DFT results

Sr4Ir4CdInSi2 in I4mm was studied in AM05 (remark: doubtful: it includes the strain energy of another functional's geometry), where its E_f equals -0.4 eV per atom.